Computed values

r²SCAN gives a Zn₄ZrY₃(100) slab [No. 123] (terminated by Y₃Zr over 4 Zn and, on the other side, terminated by 4 Zn over Y₃Zr) an average surface energy of the two slab faces of 1.48 J/m² and a half the trace of the mean surface stress tensor (tensile positive) of 1.0 N/m.
r2SCAN+rVV10 gives an AlAgSiSe₄(001) slab [No. 82] (terminated by a half-occupied layer of Al over 2 Se) an average surface energy of the two slab faces of 0.67 J/m², an energy of filled surface states above the top of the valence band of 0.71 eV, a lowest empty surface level below the bottom of the conduction band of 0.13 eV and a half the trace of the mean surface stress tensor (tensile positive) of 0.1 N/m.
r²SCAN predicts that an AlPd₄MgSc₂(101) slab [No. 123] (terminated by a half-occupied layer of Pd over 2 Sc, 2 Pd and MgAl and, on the other side, terminated by a half-occupied layer of Pd over MgAl, 2 Pd and 2 Sc) has an average surface energy of the two slab faces of 1.49 J/m² and a half the trace of the mean surface stress tensor (tensile positive) of 1.4 N/m.
r²SCAN predicts that an Al₄Cu₃Co(100) slab [No. 123] (terminated by Al (out of 4 Al) over CoCu₃ and, on the other side, terminated by 3 Al (out of 4 Al) over CoCu₃) has an average surface energy of the two slab faces of 1.90 J/m² and a half the trace of the mean surface stress tensor (tensile positive) of 2.8 N/m.